Relaxed structures from a DFT study of interstitial O at the B core of the 30° Shockley partial in BAs (F-43m)

They can include metastable forms and reference structures, such as a clean host or a free molecule. Learned potentials proposed many of the starting structures, and made any amorphous part.

The defect in the perfect supercell (As288B288O, charge -2), relaxed in r2SCAN:
577
Lattice="17.5808 -16.5754 0 17.5808 16.5754 0 0 0 13.5337" pbc="T T T"
As 17.561 -14.507 0.005
B 19.508 -13.817 0.008
As 13.665 -11.739 0.002
As 19.486 -11.743 0.018
B 21.418 -11.052 0.033
B 15.615 -11.048 0.003
As 9.768 -8.975 0.001
As 15.62 -8.975 0.001
As 21.474 -8.98 0.002
B 11.719 -8.282 0
B 17.573 -8.285 0.001
As 11.72 -6.209 0
As 17.577 -6.213 0
B 7.817 -5.521 0.001
B 13.672 -5.519 0
B 19.531 -5.525 0
As 19.534 -3.453 0
As 25.394 -3.458 0
As 31.255 -3.452 0.003
As 7.815 -3.449 0
As 13.673 -3.447 0
B 3.906 -2.762 0.001
B 15.628 -2.759 0.001
B 21.488 -2.764 0
B 27.347 -2.765 0.001
As 3.9 -0.691 0
As 15.63 -0.687 0.002
As 21.489 -0.692 0.001
As 27.346 -0.693 0.001
As 33.2 -0.692 0.003
B 11.723 0.009 0
B 17.585 0.001 0.002
B 23.442 -0.002 0.001
B 29.298 -0.001 0.002
B 35.151 -0.003 0.003
As 17.59 2.073 0.004
As 23.444 2.071 0.001
As 29.296 2.072 0.002
B 13.693 2.768 0.007
B 19.543 2.763 0.003
B 25.396 2.762 0.001
B 31.247 2.764 0.002
As 13.766 4.841 0.045
As 19.551 4.835 0.006
As 25.397 4.835 0.001
B 15.693 5.53 0.03
B 21.5 5.526 0.003
B 27.348 5.528 0.001
As 15.655 7.603 0.01
As 21.497 7.599 0.003
B 11.739 8.291 0
B 17.601 8.293 0.007
B 23.448 8.29 0.002
As 11.729 10.361 0.001
As 17.592 10.364 0.004
As 23.446 10.362 0.002
B 13.682 11.053 0.002
B 19.542 11.053 0.003
As 19.535 13.123 0.002
B 15.626 13.813 0.003
B 16.589 -13.812 1.695
As 16.582 -11.74 1.699
As 22.457 -11.741 1.688
B 12.69 -11.047 1.693
B 18.528 -11.049 1.703
As 12.693 -8.974 1.692
As 18.548 -8.976 1.694
As 24.422 -8.982 1.681
B 8.793 -8.284 1.693
B 14.646 -8.283 1.692
B 20.504 -8.286 1.693
As 8.793 -6.211 1.692
As 14.648 -6.211 1.692
As 20.508 -6.215 1.692
As 26.374 -6.219 1.689
B 10.744 -5.517 1.691
B 16.602 -5.522 1.692
B 22.464 -5.529 1.689
B 28.328 -5.527 1.692
As 16.604 -3.45 1.692
As 22.465 -3.456 1.691
As 28.324 -3.455 1.693
As 4.885 -3.45 1.692
As 10.743 -3.444 1.69
B 6.838 -2.758 1.691
B 12.698 -2.756 1.692
B 18.558 -2.762 1.692
B 24.418 -2.766 1.691
B 30.277 -2.763 1.693
As 0.971 -0.69 1.693
As 6.835 -0.686 1.689
As 12.699 -0.684 1.692
As 18.56 -0.69 1.693
As 24.418 -0.693 1.692
As 30.273 -0.691 1.694
B 2.924 0 1.692
B 8.789 0.009 1.687
B 14.655 0.002 1.695
B 20.514 -0.001 1.693
B 26.37 -0.002 1.693
B 32.224 0 1.694
As 2.919 2.072 1.692
As 8.788 2.081 1.68
As 14.662 2.072 1.698
As 20.518 2.071 1.694
As 26.37 2.071 1.693
As 32.22 2.072 1.694
B 4.874 2.763 1.689
B 10.746 2.769 1.688
B 16.618 2.764 1.698
B 22.47 2.762 1.694
B 28.321 2.763 1.693
As 10.752 4.84 1.687
As 16.645 4.837 1.711
As 22.474 4.835 1.695
As 28.321 4.836 1.693
B 6.844 5.523 1.663
B 12.718 5.528 1.698
B 18.588 5.527 1.705
B 24.424 5.527 1.694
As 12.711 7.6 1.694
As 18.574 7.6 1.698
As 24.423 7.599 1.693
B 8.797 8.285 1.684
B 14.664 8.29 1.696
B 20.523 8.291 1.696
As 14.658 10.362 1.694
As 20.518 10.363 1.694
B 16.61 11.052 1.694
B 22.47 11.054 1.693
As 16.605 13.123 1.694
B 18.557 13.813 1.693
As 17.571 -14.503 3.384
B 19.524 -13.812 3.382
As 13.662 -11.739 3.385
As 19.524 -11.74 3.383
B 15.61 -11.047 3.386
B 21.482 -11.05 3.381
As 9.768 -8.975 3.384
As 15.62 -8.974 3.384
As 21.486 -8.978 3.381
B 11.719 -8.282 3.384
B 17.573 -8.284 3.384
B 23.442 -8.291 3.377
As 11.72 -6.209 3.383
As 17.577 -6.212 3.384
As 23.442 -6.219 3.381
B 7.817 -5.52 3.384
B 13.672 -5.519 3.384
B 19.531 -5.523 3.383
B 25.396 -5.528 3.381
As 19.534 -3.452 3.384
As 25.395 -3.456 3.383
As 31.255 -3.453 3.385
As 7.815 -3.448 3.383
As 13.673 -3.447 3.384
B 3.907 -2.76 3.384
B 9.767 -2.755 3.382
B 15.627 -2.76 3.384
B 21.488 -2.764 3.383
B 27.347 -2.764 3.384
As 3.904 -0.689 3.383
As 9.766 -0.682 3.38
As 15.63 -0.689 3.386
As 21.49 -0.693 3.384
As 27.346 -0.692 3.385
As 33.203 -0.691 3.384
B 5.857 0.003 3.381
B 11.72 0.007 3.383
B 17.585 0 3.386
B 23.443 -0.002 3.384
B 29.297 0 3.385
B 35.156 0 3.384
As 5.856 2.075 3.38
As 11.722 2.078 3.383
As 17.59 2.071 3.388
As 23.445 2.07 3.385
As 29.295 2.072 3.385
B 7.811 2.767 3.375
B 13.679 2.766 3.386
B 19.544 2.762 3.387
B 25.396 2.762 3.385
B 31.245 2.764 3.385
As 7.815 4.837 3.369
As 13.686 4.838 3.391
As 19.558 4.835 3.391
As 25.398 4.835 3.385
B 9.774 5.527 3.379
B 15.644 5.527 3.389
B 21.504 5.526 3.389
B 27.348 5.528 3.385
As 9.772 7.598 3.38
As 15.64 7.599 3.387
As 21.499 7.599 3.386
B 11.728 8.288 3.384
B 17.593 8.29 3.387
B 23.449 8.291 3.385
As 11.725 10.359 3.384
As 17.588 10.362 3.386
As 23.447 10.363 3.385
B 13.678 11.051 3.385
B 19.54 11.052 3.385
As 19.536 13.124 3.385
B 15.627 13.813 3.385
B 16.591 -13.812 5.073
As 16.588 -11.739 5.072
As 22.458 -11.741 5.072
B 12.69 -11.047 5.076
B 18.54 -11.049 5.069
As 12.693 -8.973 5.076
As 18.551 -8.976 5.074
As 24.421 -8.979 5.071
B 8.793 -8.284 5.076
B 14.645 -8.283 5.076
B 20.507 -8.287 5.072
As 8.792 -6.211 5.076
As 14.648 -6.211 5.076
As 20.509 -6.215 5.074
As 26.374 -6.217 5.074
B 10.744 -5.518 5.076
B 16.602 -5.522 5.075
B 22.465 -5.528 5.072
B 28.328 -5.526 5.076
As 4.884 -3.451 5.075
As 16.604 -3.45 5.076
As 22.465 -3.455 5.074
As 28.325 -3.454 5.076
As 10.743 -3.445 5.075
B 6.837 -2.759 5.075
B 12.697 -2.756 5.075
B 18.558 -2.762 5.076
B 24.418 -2.765 5.075
B 30.277 -2.763 5.076
As 0.971 -0.69 5.075
As 6.834 -0.687 5.074
As 12.696 -0.684 5.076
As 18.56 -0.691 5.077
As 24.418 -0.693 5.076
As 30.274 -0.691 5.076
B 2.924 0 5.074
B 8.788 0.006 5.073
B 14.652 0.003 5.076
B 20.514 -0.002 5.076
B 26.37 -0.001 5.076
B 32.225 0 5.075
As 2.919 2.072 5.073
As 8.786 2.077 5.07
As 14.654 2.074 5.079
As 20.518 2.07 5.078
As 26.37 2.071 5.077
As 32.221 2.072 5.075
B 4.874 2.763 5.071
B 10.743 2.768 5.077
B 16.611 2.764 5.078
B 22.47 2.762 5.077
B 28.321 2.764 5.077
As 10.749 4.839 5.075
As 16.626 4.836 5.076
As 22.476 4.835 5.079
As 28.321 4.837 5.077
B 6.838 5.525 5.067
B 12.71 5.528 5.081
B 18.576 5.527 5.076
B 24.425 5.527 5.078
As 12.707 7.599 5.077
As 18.57 7.599 5.077
As 24.424 7.599 5.077
B 8.796 8.287 5.073
B 14.661 8.289 5.077
B 20.521 8.29 5.077
As 14.656 10.361 5.077
As 20.517 10.362 5.076
B 16.609 11.052 5.077
B 22.469 11.053 5.076
As 16.604 13.123 5.076
B 18.557 13.813 5.076
B 21.448 -11.049 6.745
As 17.564 -14.505 6.763
B 19.512 -13.816 6.759
As 13.665 -11.739 6.766
As 19.505 -11.742 6.757
B 15.615 -11.047 6.765
As 9.768 -8.975 6.768
As 15.621 -8.975 6.766
As 21.481 -8.977 6.764
B 11.719 -8.282 6.768
B 17.574 -8.285 6.765
B 23.441 -8.289 6.764
As 11.72 -6.209 6.767
As 17.578 -6.213 6.766
As 23.441 -6.217 6.765
B 7.816 -5.522 6.767
B 13.672 -5.519 6.767
B 19.532 -5.525 6.765
B 25.397 -5.527 6.766
As 7.814 -3.451 6.766
As 19.534 -3.453 6.767
As 25.395 -3.455 6.767
As 31.255 -3.453 6.768
As 13.673 -3.447 6.767
B 3.906 -2.763 6.766
B 9.766 -2.755 6.767
B 15.627 -2.759 6.767
B 21.488 -2.765 6.766
B 27.348 -2.764 6.768
As 3.9 -0.692 6.766
As 9.763 -0.681 6.767
As 15.629 -0.687 6.768
As 21.49 -0.693 6.768
As 27.346 -0.692 6.768
As 33.202 -0.691 6.766
B 5.853 -0.002 6.765
B 11.719 0.008 6.768
B 17.584 0.001 6.768
B 23.443 -0.002 6.768
B 29.298 0 6.768
B 35.152 -0.002 6.765
As 5.847 2.07 6.763
As 11.715 2.08 6.774
As 17.589 2.072 6.768
As 23.444 2.07 6.769
As 29.297 2.072 6.768
B 7.802 2.763 6.759
B 13.678 2.768 6.771
B 19.542 2.762 6.768
B 25.396 2.762 6.769
B 31.247 2.764 6.767
As 7.816 4.832 6.762
As 13.713 4.84 6.761
As 19.549 4.835 6.768
As 25.398 4.835 6.769
B 9.781 5.531 6.774
B 15.659 5.528 6.762
B 21.5 5.526 6.768
B 27.348 5.528 6.769
As 9.776 7.6 6.766
As 15.645 7.601 6.766
As 21.497 7.598 6.768
B 11.733 8.29 6.769
B 17.595 8.291 6.767
B 23.448 8.29 6.768
As 11.727 10.361 6.768
As 17.589 10.362 6.768
As 23.445 10.361 6.767
B 13.68 11.052 6.768
B 19.54 11.052 6.768
As 19.534 13.123 6.767
B 15.626 13.813 6.767
As 22.391 -11.753 8.436
B 4.841 2.742 8.448
As 10.828 4.857 8.437
B 6.765 5.532 8.403
B 12.764 5.537 8.445
B 16.591 -13.812 8.457
As 16.586 -11.74 8.456
B 12.692 -11.047 8.459
B 18.534 -11.05 8.453
As 12.694 -8.974 8.459
As 18.548 -8.977 8.456
As 24.418 -8.977 8.46
B 8.793 -8.283 8.46
B 14.646 -8.284 8.458
B 20.502 -8.288 8.456
As 8.792 -6.211 8.459
As 14.648 -6.211 8.458
As 20.508 -6.216 8.457
As 26.375 -6.219 8.458
B 10.744 -5.518 8.459
B 16.602 -5.522 8.458
B 22.462 -5.527 8.456
B 28.332 -5.526 8.461
As 4.881 -3.455 8.459
As 16.604 -3.45 8.459
As 22.464 -3.455 8.458
As 28.326 -3.454 8.46
As 10.743 -3.444 8.459
B 6.835 -2.763 8.457
B 12.697 -2.755 8.459
B 18.558 -2.762 8.459
B 24.418 -2.766 8.459
B 30.279 -2.762 8.46
As 0.964 -0.695 8.457
As 6.826 -0.694 8.458
As 12.698 -0.682 8.459
As 18.56 -0.69 8.46
As 24.418 -0.693 8.46
As 30.274 -0.69 8.459
B 2.913 -0.01 8.456
B 8.782 0.013 8.459
B 14.654 0.005 8.46
B 20.514 -0.001 8.46
B 26.37 -0.002 8.46
B 32.226 0.001 8.459
As 2.896 2.062 8.451
As 8.763 2.09 8.461
As 14.66 2.077 8.46
As 20.517 2.071 8.46
As 26.371 2.071 8.46
As 32.221 2.072 8.459
B 10.741 2.785 8.47
B 16.616 2.765 8.46
B 22.469 2.762 8.46
B 28.322 2.763 8.46
As 16.631 4.837 8.457
As 22.472 4.835 8.461
As 28.322 4.836 8.46
B 18.578 5.527 8.459
B 24.423 5.527 8.46
As 12.727 7.609 8.457
As 18.571 7.599 8.46
As 24.422 7.6 8.46
B 8.807 8.283 8.461
B 14.674 8.296 8.458
B 20.521 8.289 8.46
As 14.663 10.366 8.46
As 20.516 10.36 8.46
B 16.612 11.053 8.46
B 22.468 11.05 8.459
As 16.604 13.123 8.459
B 18.554 13.81 8.459
B 19.512 -13.817 10.149
As 19.497 -11.743 10.146
B 15.615 -11.048 10.15
As 21.472 -8.98 10.148
B 17.574 -8.286 10.149
B 23.43 -8.29 10.145
As 17.577 -6.213 10.15
As 23.438 -6.218 10.147
B 19.531 -5.525 10.15
B 25.395 -5.532 10.149
B 9.766 -2.751 10.149
As 9.765 -0.675 10.149
B 11.722 0.014 10.149
As 5.755 1.98 10.148
B 7.663 2.66 10.13
As 7.331 4.67 10.138
As 9.838 7.644 10.147
As 17.563 -14.505 10.15
As 13.665 -11.739 10.151
B 21.439 -11.053 10.151
As 9.768 -8.975 10.151
As 15.621 -8.975 10.15
B 11.719 -8.283 10.151
As 11.72 -6.209 10.15
B 7.816 -5.52 10.151
B 13.673 -5.52 10.15
As 19.534 -3.453 10.15
As 25.395 -3.458 10.151
As 7.815 -3.447 10.15
As 13.673 -3.447 10.15
As 31.262 -3.444 10.152
B 3.891 -2.784 10.151
B 15.628 -2.759 10.15
B 21.488 -2.764 10.15
B 27.348 -2.766 10.151
As 3.872 -0.725 10.151
As 15.63 -0.687 10.151
As 21.489 -0.692 10.151
As 27.346 -0.693 10.152
As 33.203 -0.688 10.151
B 5.811 -0.06 10.15
B 17.584 0.001 10.152
B 23.442 -0.002 10.151
B 29.298 -0.001 10.152
B 35.153 -0.001 10.151
As 11.731 2.088 10.151
As 17.589 2.074 10.152
As 23.444 2.071 10.152
As 29.297 2.072 10.152
B 13.691 2.771 10.152
B 19.543 2.763 10.152
B 25.396 2.762 10.152
B 31.247 2.763 10.151
As 13.728 4.844 10.156
As 19.549 4.836 10.153
As 25.397 4.835 10.152
B 15.668 5.529 10.15
B 21.499 5.526 10.152
B 27.348 5.528 10.152
B 10.087 5.599 10.213
As 15.648 7.602 10.153
As 21.496 7.599 10.152
B 11.775 8.325 10.153
B 17.596 8.29 10.152
B 23.448 8.29 10.152
As 11.75 10.381 10.153
As 17.587 10.359 10.152
As 23.445 10.363 10.151
B 19.536 11.045 10.152
B 13.694 11.067 10.153
As 19.525 13.111 10.152
B 15.631 13.818 10.152
O 8.958 4.927 10.625
B 16.59 -13.813 11.844
As 16.586 -11.74 11.843
B 12.692 -11.047 11.843
B 18.534 -11.05 11.846
As 12.694 -8.974 11.842
As 18.547 -8.978 11.842
As 24.405 -8.999 11.824
B 8.793 -8.283 11.843
B 14.646 -8.284 11.842
B 20.501 -8.288 11.842
As 8.792 -6.211 11.842
As 14.648 -6.211 11.842
As 20.507 -6.217 11.841
As 26.37 -6.228 11.841
B 10.744 -5.517 11.841
B 16.602 -5.522 11.842
B 22.462 -5.529 11.84
B 28.329 -5.53 11.842
As 4.883 -3.453 11.843
As 16.604 -3.45 11.842
As 22.464 -3.456 11.842
As 28.324 -3.456 11.843
As 10.743 -3.444 11.84
B 6.838 -2.759 11.843
B 12.697 -2.754 11.841
B 18.558 -2.762 11.842
B 24.418 -2.766 11.842
B 30.277 -2.763 11.844
As 0.962 -0.696 11.845
As 6.831 -0.688 11.841
As 12.699 -0.682 11.841
As 18.56 -0.69 11.843
As 24.418 -0.693 11.843
As 30.273 -0.691 11.844
B 2.91 -0.013 11.844
B 8.788 0.03 11.834
B 14.655 0.005 11.843
B 20.514 -0.001 11.843
B 26.37 -0.002 11.843
B 32.225 0 11.844
As 2.891 2.057 11.849
As 8.777 2.115 11.818
As 14.663 2.077 11.846
As 20.517 2.072 11.844
As 26.37 2.071 11.843
As 32.221 2.072 11.843
B 10.773 2.804 11.835
B 16.617 2.765 11.846
B 22.469 2.762 11.844
B 28.321 2.763 11.843
As 22.473 4.835 11.844
As 28.322 4.836 11.843
B 18.579 5.527 11.847
B 24.423 5.527 11.844
As 18.572 7.599 11.846
As 24.422 7.6 11.844
B 8.801 8.269 11.832
B 14.685 8.305 11.85
B 20.522 8.29 11.845
As 14.669 10.372 11.846
As 20.517 10.361 11.844
B 16.616 11.057 11.845
B 22.469 11.052 11.844
As 16.605 13.125 11.845
B 18.554 13.81 11.844
As 22.336 -11.757 11.884
B 4.832 2.741 11.85
As 16.633 4.838 11.85
As 10.981 4.875 11.915
B 6.662 5.507 11.87
B 12.868 5.549 11.902
As 12.748 7.616 11.853
B 23.437 -8.296 13.525
As 23.439 -6.221 13.53
B 25.395 -5.53 13.532
B 9.766 -2.751 13.53
As 9.765 -0.675 13.527
B 5.853 0.001 13.532
As 5.848 2.072 13.529
As 11.727 2.081 13.531
B 7.804 2.77 13.519
As 7.815 4.836 13.483
B 9.808 5.533 13.507
As 9.783 7.597 13.527
